Computed values

crystal & symmetry & system & functional & remark & density of states within about 0.4 eV of the Fermi level [states/eV per atom] & spin polarisation near the Fermi level [%] & net spin moment of the cell [μB] & largest spin moment on one atom [μB] \\
\hline
Pt5NiP & #123 & arsenic substitutional on phosphorus, site fraction 1/4 & BLYP & doubtful & 1.125 & -14.55 & 2.155 & 0.341 \\